First-principles data

Within optB88-vdW//rev-vdW-DF2, the reaction Ru(chd)(CO)3* + O* → Ru(cyclo[CH2CHCHCHCHCH])(CO)3* + OH* on Ru(10-15) precovered with 5.9 O per nm² (1.69 nm² cell, chd: 1,3-cyclohexadiene) (remark: the same calculation in rev-vdW-DF2 missed its lab check on clean surfaces' barriers; the layer rearranges into a higher form than its reference, and a lower one may exist; the search may have missed a lower arrangement of the layer; it binds differently on the clean surface; the clean surface's cell may differ in width) is found to have a ΔΔE_TS (covered − clean, each vs. gas phase) of 2.00 eV.

(001)-oriented polar orthorhombic Hf₀.₅Zr₀.₅O₂ (space group Pca2_1) between short-circuited oxygen-terminated RuO₂(100) electrodes (8 cation planes thick, ordered alloy, rutile RuO2 strained to fit the film, abrupt single-domain model, polarization counted from cubic fluorite, with 1/2 O removed and 1/2 F added for each outermost cation at its top interface, polarized away from the top interface) was studied in PBEsol with a finer k-mesh on r2SCAN+rVV10 geometries (remark: the same calculation in HSE06 missed its lab check; sensitive to spin), where its electron injection barrier at the electrode from which the polarization points away equals 2.70 eV, its electron injection barrier at the electrode to which the polarization points equals 1.67 eV, its hole Schottky barrier height with polarization pointing away from the interface equals 1.32 eV and its hole barrier height for polarization directed toward the interface equals 2.35 eV.

Within r2SCAN on HSE06 geometries, Li at the Ga position complexed with O at the N position (Li_Ga–O_N) in GaN (charge +1, spin 1, about C1 symmetry, nucleus: Ga with 4 N at 1.93 to 1.95 Å, 1.95 Å from the atom with the most spin, the highest in isotropic coupling's size of 3 such) is found to have an e²qQ/h for ⁶⁹Ga of 11.1 MHz and a Voronoi atomic spin population ρ of -0.005 electrons.

interstitial H near the interface of HfO2/SiO2 on Si(001) (model 2) (0.6 Å into the Si from interface 4, the lower (001) face of Si against SiO2, bonded to 1 O at charge +1, bonded to 1 Hf + 1 Si at charge -1) was studied in DFT-r2SCAN (remark: one site in one model; one charge is only metastable; its depth differs with its charge; the same calculation in HSE06 missed its lab check), where its trap energy ET − EV for the +1/0 transition, referenced to the Si valence band equals 1.36 eV and its trap energy ET − EV for the 0/-1 transition, referenced to the Si valence band equals -0.05 eV.

Within PBEsol at r2SCAN's lattice, F at the O position complexed with Na at the Zn position (F_O–Na_Zn) in ZnO (charge 0, Cs symmetry) is found to have a ⟨d(Na–O)⟩ over 3 O neighbors of the defect Na of 2.182 Å and a ⟨d(F–Zn)⟩ over 3 Zn neighbors of the defect F of 2.118 Å.

a free-standing (-111) film of 6 cation layers cut from monoclinic (P21/c) ZrO2 (with 2 H2O taken up on each face, doped with 2 Al for Zr and 1 O vacancy per 44 Å² cell, dopants in the second cation layer) was studied in one-shot HSE06 on r2SCAN+rVV10 orbitals and geometries (remark: the same calculation in r2SCAN+rVV10 missed its lab check), where its E_seg (referenced to the film center, negative if favorable) equals -0.349 eV per Al.

GaSb [F4̄3m, cubic] (in tension along [210], other stresses relaxed) was studied in DFT-r2SCAN, where its strain perpendicular to both the pulling direction and [001] at 1% axial extension equals -0.1 %, its strain perpendicular to both the pulling direction and [001] at 2.5% axial extension equals -0.3 %, its strain perpendicular to both the pulling direction and [001] at 5% axial extension equals -0.6 %, its strain perpendicular to both the pulling direction and [001] at 7.5% axial extension equals -0.7 %, its strain perpendicular to both the pulling direction and [001] at 10% axial extension equals -0.8 % and its strain perpendicular to both the pulling direction and [001] at 12.5% axial extension equals -0.8 %.

P at the Se position (P_Se) in 2H-WSe₂ (2H polytype, at the measured lattice, charge -1, C3v symmetry) was studied in DFT-PBEsol, where its ⟨d(P–W)⟩ over 3 W neighbors of the defect P equals 2.442 Å.

Within r2SCAN ΔSCF on HSE06 geometries, a Si atom (bonded to 4 O at 1.58 to 1.69 Å; 2.6 Å from the defect's centre; 0.9 Å into the amorphous SiO2 from the interface) at an O vacancy (charge +2; 0.4 Å into the orthorhombic Hf0.5Zr0.5O2 from the interface) in a stack of (100)-oriented orthorhombic Hf₀.₅Zr₀.₅O₂ on amorphous SiO₂ (remark: atoms' shifts narrowly missed their lab check; one small model of the interface; the alloy is an ordered stand-in; the frozen core made Si's shifts 12% too large in test molecules) is found to have a core-level shift (CLS) of Si 2p from its mean binding energy inside the pristine (defect-free) amorphous SiO₂ of 0.64 eV.

The reaction Ge-S + HCl → Ge-Cl + H-S of one molecule with one Ge-S bond in amorphous GeS2 (at one 2.34 Å bond picked for a low transition state, with the attacked Ge bonded to 2 S, and the leaving S to 2 Ge at an angle of 83° to the bond) was studied in transition-state theory on r2SCAN+rVV10 (remark: not checked against measurements; a learned potential made the glass; may be several orders of magnitude too high; no tunnelling or back reaction), where its lg k at 25 °C (rate constant k in s⁻¹, reactant molecule already beside the bond) equals 10.4 and its log10(r/s⁻¹) for the per-bond rate r at 25 °C and an equilibrium gas pressure of 1 bar equals 4.2.

gaseous Cu(NH3) (name: amminecopper) was studied in binary-encounter-Bethe (BEB) theory on G0W0 levels//ωB97X-D3(BJ) (remark: not checked against measurements), where its total electron-impact ionization cross section at 50 eV equals 8.38 Å², its total electron-impact ionization cross section at 70 eV equals 8.76 Å², its total electron-impact ionization cross section at 100 eV equals 8.70 Å², its total electron-impact ionization cross section at 200 eV equals 7.55 Å², its total electron-impact ionization cross section at 500 eV equals 5.06 Å² and its total electron-impact ionization cross section at 1000 eV equals 3.30 Å².

Within r2SCAN molecular dynamics, a recoiling W atom in WS2 (2H polytype, bonded to 6 S, 150-atom cell at 0 K, at r2SCAN+rVV10's lattice, kicked about 3° off the line of one of its bonds, away from that neighbour, 42° from pointing at a bonded neighbour, 47° from the c axis, on a line that passes 1.3 Å from the S atom 3.8 Å ahead, one trajectory after a recoil of 20.6 eV) is found to have a PKA displacement at t = 10.18 fs of 0.46 Å, a PKA displacement at t = 12.79 fs of 0.57 Å, a PKA displacement at t = 18.38 fs of 0.79 Å, a PKA displacement at t = 27.92 fs of 1.11 Å, a PKA displacement at t = 44.32 fs of 1.58 Å and a PKA displacement at t = 61.82 fs of 2.02 Å.